Simulation summary

Crystal; System; Functional; Remark; Result
gas-phase oxidative addition Rh(C2H4)Cp + NH3 → RhH(C2H4)(NH2)Cp; -; CCSD(T)//ωB97X-D3(BJ); the same calculation in ωB97M-V missed its lab check on transition metals' reaction enthalpies; reaction enthalpy at 298 K -16.9 kJ/mol
bulk self-diffusion of molybdenum; -; rev-vdW-DF2; the same calculation in r2SCAN missed its lab check; activation energy including any defect formation 4.05 eV
CH₃I on the Si-terminated (110) surface of Mo₃Si; -; detailed balance with unit sticking on rev-vdW-DF2; this method missed its lab check on binding energies; "log10 of the desorption rate constant in s⁻¹ (200 °C) 7.8; log10 of the desorption rate constant in s⁻¹ (300 °C) 9.0; log10 of the desorption rate constant in s⁻¹ (400 °C) 9.8"
one Ca interstitial in organosilicate glass (SiCOH) with one CH3 per Si; mean over cells' lowest sites; PBEsol on r2SCAN geometries; "not checked against measurements; the glass is a bond-switching model"; transition level above valence band (+2/0) 3.07 eV